Compound, System, Theory, Remark, Work function of the uncoated surface [eV]
adsorbate-free Ru(0001) surface, "ordered monolayer of the sulfonic acid C8H18O3S (R-SO3H → RSO3* + ½ H2, R = octyl), 4.54 molecules per nm², 2 per cell", optB88-vdW on rev-vdW-DF2 geometries, not checked against measurements; noisy by about 0.05 eV, 5.32
adsorbate-free Cu(100) surface, "ordered monolayer of the carboxylic acid C12H24O2 (R-COOH → RCOO* + ½ H2, R = undecyl), 5.26 molecules per nm², 2 per cell", optB88-vdW on rev-vdW-DF2 geometries, not checked against measurements; noisy by about 0.05 eV, 4.85